{"formula": "Ga3PAs2", "sg": "Imm2", "case": "(100) surface, 3.9 Å film", "xc": "PBE", "ionization energy [eV]": 5.20}
{"formula": "La3YO6", "sg": "P3m1", "case": "neutral v(La) center (site 1 of 3), 40-atom supercell, referenced to the pure elements", "xc": "r2SCAN+rVV10", "formation energy [eV]": 13.51}
{"formula": "pyrite-type silicon diphosphide", "sg": "Pa-3", "case": "neutral v(Si) center, 24 atoms/cell", "xc": "vdW-DF-cx", "density of states within about 0.4 eV of the Fermi level [states/eV per atom]": 0.312}
{"formula": "InGa2Al2As5", "sg": "I-4m2", "xc": "PBEsol", "lattice constant a [Å]": 4.070, "lattice constant c [Å]": 28.78, "density [g/cm³]": 4.758, "mean distance to the nearest neighbour [Å]": 2.478, "shortest distance between two atoms [Å]": 2.459}
{"formula": "chromium monoboride", "sg": "Cmcm", "xc": "PBEsol", "formation energy [eV/atom]": -0.58, "measured": "formation enthalpy = -75.31 kJ/mol (298 K)"}
{"formula": "PdNiGeSi", "sg": "P21", "case": "(001) surface, 5.6 Å film", "xc": "r²SCAN", "surface energy [J/m2]": 0.91}
{"formula": "HfWCo", "sg": "Fmmm", "case": "(110)-oriented surface, t_film = 6.4 Å", "xc": "BLYP", "remark": "doubtful: it includes the strain energy of another functional's geometry", "surface energy [J/m2]": 1.99}
{"formula": "VSeO4", "sg": "P21/c", "case": "Cl(O) center (next to 1 Se and 1 V), 6.25% Cl substitution", "xc": "HSE06", "remark": "doubtful", "calculated widest gap near the Fermi level [eV]": 0.986}
{"formula": "MnBi2Se4", "sg": "P-1", "case": "neutral Bi-on-Mn antisite (site 1 of 2), 28-atom cell", "xc": "PBEsol", "remark": "not the ground state", "mean outward shift of the defect site's first shell of neighbours [Å]": 0.213, "largest shift of a host atom [Å]": 0.300}
{"formula": "NaAuTe", "sg": "P63/mmc", "case": "Sb substituting for Te, 1 in 8", "xc": "PBE", "calculated gap between filled and empty levels [eV]": 0.000}
{"formula": "w-indium nitride", "case": "neutral v(N) center, 36 atoms/cell", "xc": "PBEsol", "mean outward shift of the defect site's first shell of neighbours [Å]": -0.052, "largest shift of a host atom [Å]": 0.064}
{"formula": "HfZrSe4", "sg": "R-3m", "case": "(11-20)-oriented surface, t_film = 5.0 Å", "xc": "PBEsol", "remark": "doubtful", "work function [eV]": 4.84}
{"formula": "AgAl6", "sg": "C2/m", "case": "Zn(Ag) center, substitution level 1/4", "xc": "LDA", "remark": "doubtful: it includes the strain energy of another functional's geometry", "substitution energy [eV]": 0.09}
{"formula": "TaRu3", "sg": "Pm-3m", "xc": "r²SCAN", "density of states within about 0.2 eV of the Fermi level [states/eV per atom]": 1.028, "mean Fermi velocity [10⁵ m/s]": 5.195}
{"formula": "ZnSnAsSb", "sg": "R3m", "xc": "r²SCAN", "calculated smallest direct gap [eV]": 0.298}
{"formula": "thortveitite-type Mg2As2O7", "sg": "C2/m", "case": "P substituting for O (site 2 of 3), 4.76% P", "xc": "PBE", "net spin moment of the cell [μB]": 1, "largest spin moment on one atom [μB]": 0.380}